MgZn2O3 [Imm2]
functional: a thermal average over PBEsol's bands (fitted to HSE06's)
electrons' conductivity mass on HSE06's bands: 0.305 mₑ

cubic ordered In0.25Al0.75Sb [No. 215]
functional: a thermal average over PBEsol's bands (fitted to HSE06's, with spin-orbit coupling)
electrons' conductivity mass on HSE06's bands: 0.309 mₑ

cubic Ba2AuBi [No. 225], carriers: electrons
functional: a thermal average over PBEsol's bands (fitted to HSE06's, with spin-orbit coupling)
electrons' conductivity mass on HSE06's bands: 0.154 mₑ

beta-silver iodide [No. 186]
functional: a thermal average over PBEsol's bands (fitted to HSE06's, with spin-orbit coupling)
electrons' conductivity mass on HSE06's bands: 0.221 mₑ
holes' conductivity mass on HSE06's bands: 0.869 mₑ

GeS2 [I-42d], carriers: electrons
functional: a thermal average over PBEsol's bands (fitted to HSE06's, with spin-orbit coupling)
electrons' conductivity mass on HSE06's bands: 1.065 mₑ

berndtite (tin disulfide) [No. 164], carriers: electrons
functional: a thermal average over PBEsol's bands (fitted to HSE06's)
electrons' conductivity mass on HSE06's bands: 0.406 mₑ

orthorhombic beryllium diphosphide [No. 33], carriers: electrons
functional: a thermal average over PBEsol's bands (fitted to HSE06's)
electrons' conductivity mass on HSE06's bands: 0.446 mₑ

GaAlTe2 [P63mc], carriers: electrons
functional: a thermal average over PBEsol's bands (fitted to HSE06's, with spin-orbit coupling)
electrons' conductivity mass on HSE06's bands: 0.345 mₑ

ZnBeS2 [I-42d], carriers: both
functional: a thermal average over PBEsol's bands (fitted to HSE06's)
electrons' conductivity mass on HSE06's bands: 0.396 mₑ

monoclinic InGaO3 [No. 12]
functional: a thermal average over PBEsol's bands (fitted to HSE06's)
electrons' conductivity mass on HSE06's bands: 0.262 mₑ

AlTe [P-3m1], carriers: electrons
functional: a thermal average over PBEsol's bands (fitted to HSE06's)
electrons' conductivity mass on HSE06's bands: 0.413 mₑ

TlAlO2 [R32], carriers: electrons
functional: a thermal average over PBEsol's bands (fitted to HSE06's, with spin-orbit coupling)
electrons' conductivity mass on HSE06's bands: 0.604 mₑ